Simulation summary

crystal	system	theory	remark	electron affinity (EA) [eV]
ordered In0.5Ga0.5S	nanosheet, 180°-twisted bilayer, S-on-Ga stacking	HSE06@PBE	doubtful	3.95
ZrAsBr	nanosheet, bilayer, parallel stacking, As over As	DFT-r2SCAN	doubtful	3.52
tungsten ditelluride	nanosheet	rev-vdW-DF2	-	3.79
BiAsSe2Te	nanosheet, 180°-twisted bilayer, Te-on-Se stacking	PBE+D3(BJ)	doubtful	5.20
lead(II) chloride	nanosheet, double layer, interlayer rotation 180°, Cl–Cl eclipsed across the interface	HSE06@PBE	-	4.05
BiInSeTe2	nanosheet, 180°-twisted bilayer, Te-on-In stacking	PBE+D3(BJ)	doubtful	5.17
MoSeTe	nanosheet, two stacked monolayers, same orientation, selenium over hollow sites	DFT-PBEsol	doubtful	3.52
bismuth telluride	nanosheet, untwisted bilayer, Te over a subsurface Te site of the other layer	PBE+D3(BJ)	-	4.39